## Sm3CBi (Pm-3m)
PBEsol results
energy to lift an f electron into the empty bands, in the Hubbard-I limit: 5.4 eV

## double perovskite Ba2EuNbO6 (#87)
PBEsol results
energy to lift an f electron into the empty bands, in the Hubbard-I limit: 6.9 eV

## orthorhombic U4As3N4 (#38)
PBEsol results
energy to lift an f electron into the empty bands, in the Hubbard-I limit: 3.2 eV

## TmIn2Sn (P4/mmm)
PBEsol results
energy to lift an f electron into the empty bands, in the Hubbard-I limit: 5.4 eV

## tetragonal SmAgSb2 (#129)
PBEsol results
energy to lift an f electron into the empty bands, in the Hubbard-I limit: 6.1 eV

## monoclinic EuSbO4 (#14)
PBEsol results
energy to lift an f electron into the empty bands, in the Hubbard-I limit: 7.9 eV

## tetragonal Sm2Mg3Cd (#123)
PBEsol results
energy to lift an f electron into the empty bands, in the Hubbard-I limit: 5.4 eV

## rhombohedral RbEuAs2O7 (#160)
PBEsol results
energy to lift an f electron into the empty bands, in the Hubbard-I limit: 8.4 eV

## EuTiTaO6 (P312)
PBEsol results
energy to lift an f electron into the empty bands, in the Hubbard-I limit: 8.3 eV

## monoclinic U3P3S (#5)
PBEsol results
energy to lift an f electron into the empty bands, in the Hubbard-I limit: 3.6 eV

## rhombohedral Eu2MgHfO6 (#146)
PBEsol results
energy to lift an f electron into the empty bands, in the Hubbard-I limit: 8.3 eV

## orthorhombic Sm7Cd6Si2 (#65)
PBEsol results
energy to lift an f electron into the empty bands, in the Hubbard-I limit: 5.3 eV

## hexagonal SmPtSb (#186)
PBEsol results
energy to lift an f electron into the empty bands, in the Hubbard-I limit: 5.9 eV

## trigonal U7As2N10 (#164)
PBEsol results
energy to lift an f electron into the empty bands, in the Hubbard-I limit: 1.6 eV

## cubic U4CN3 (#221)
PBEsol results
energy to lift an f electron into the empty bands, in the Hubbard-I limit: 3.2 eV

## rhombohedral GdLuFe4 (#166)
PBEsol results
energy to lift an f electron into the empty bands, in the Hubbard-I limit: 6.8 eV

## antiperovskite Sm3InN
PBEsol results
energy to lift an f electron into the empty bands, in the Hubbard-I limit: 5.4 eV

## orthorhombic EuReB4 (#65)
PBEsol results
energy to lift an f electron into the empty bands, in the Hubbard-I limit: 6.1 eV

## beta-YbDS
PBEsol results
energy to lift an f electron into the empty bands, in the Hubbard-I limit: 8.1 eV

## YbCo4P12 (Im-3)
PBEsol results
energy to lift an f electron into the empty bands, in the Hubbard-I limit: 0.8 eV

## UPtGe (Imm2)
PBEsol results
energy to lift an f electron into the empty bands, in the Hubbard-I limit: 3.0 eV

## AgErS2 (I41md)
PBEsol results
energy to lift an f electron into the empty bands, in the Hubbard-I limit: 6.3 eV

## Sm3Hg5 (Cmcm)
PBEsol results
energy to lift an f electron into the empty bands, in the Hubbard-I limit: 5.6 eV

## antiperovskite Sm3TlC
PBEsol results
energy to lift an f electron into the empty bands, in the Hubbard-I limit: 5.2 eV